MnPd4Al (Cmmm) by DFT (r2SCAN) => maximum sphere-projected spin moment 4.02 Bohr magnetons
monoclinic CrPaO5 (C2) by DFT (r2SCAN) => maximum sphere-projected spin moment 0.89 Bohr magnetons, min E(other magnetic orders) − min E(altermagnetic orders) -16 meV per magnetic atom
tetragonal V2MoIn (P4/mmm) by DFT (r2SCAN) => maximum sphere-projected spin moment 0.94 Bohr magnetons
monoclinic Sr2Ni(SeO3)2Cl2 (P21/c) by r2SCAN+U => maximum sphere-projected spin moment 1.70 Bohr magnetons, min E(other magnetic orders) − min E(altermagnetic orders) -2.4 meV per magnetic atom
CaAg(SeO3)2 (C2/c) by DFT (r2SCAN) => maximum sphere-projected spin moment 0.44 Bohr magnetons, min E(other magnetic orders) − min E(altermagnetic orders) -12 meV per magnetic atom
monoclinic Ta2FePt6 (C2/m) by DFT (r2SCAN) => maximum sphere-projected spin moment 2.76 Bohr magnetons
YFeIrGe2 (I-4m2) by DFT (r2SCAN) => maximum sphere-projected spin moment 2.48 Bohr magnetons
hexagonal U2ScB6C3 (P6/mmm) by DFT (r2SCAN) => maximum sphere-projected spin moment 1.56 Bohr magnetons
monoclinic FeP2O6 (C2/c) by r2SCAN+U => maximum sphere-projected spin moment 3.48 Bohr magnetons, min E(other magnetic orders) − min E(altermagnetic orders) -1.6 meV per magnetic atom
Cm5O4(SeO3)2Br3 (C2/m) by DFT (r2SCAN) => maximum sphere-projected spin moment 6.46 Bohr magnetons
rhombohedral Ba6Sr8Ni (R-3) by DFT (r2SCAN) => maximum sphere-projected spin moment 0.29 Bohr magnetons
monoclinic NH4NaMnP2O7·3H2O (Cc) by r2SCAN+U => maximum sphere-projected spin moment 4.28 Bohr magnetons, avg. spin splitting (VBM − 1 eV to VBM) 0.001 eV, mean spin splitting ⟨ΔEs⟩ of the empty bands (lowest 1 eV) 0.006 eV, min E(other magnetic orders) − min E(altermagnetic orders) 0.0 meV per magnetic atom
hexagonal La10In3Sb3 (P-62m) by DFT (r2SCAN) => maximum sphere-projected spin moment 0.19 Bohr magnetons
orthorhombic FrPuSbO6 (Imma) by r2SCAN+U => maximum sphere-projected spin moment 2.13 Bohr magnetons, avg. spin splitting (VBM − 1 eV to VBM) 0.032 eV, mean spin splitting ⟨ΔEs⟩ of the empty bands (lowest 1 eV) 0.021 eV, min E(other magnetic orders) − min E(altermagnetic orders) 1.8 meV per magnetic atom
trigonal LiMnScCl6 (P-31c) by r2SCAN+U => maximum sphere-projected spin moment 4.53 Bohr magnetons, avg. spin splitting (VBM − 1 eV to VBM) 0.013 eV, mean spin splitting ⟨ΔEs⟩ of the empty bands (lowest 1 eV) 0.009 eV, min E(other magnetic orders) − min E(altermagnetic orders) 0.3 meV per magnetic atom
orthorhombic KMnScS3 (Cmcm) by DFT (r2SCAN) => maximum sphere-projected spin moment 3.89 Bohr magnetons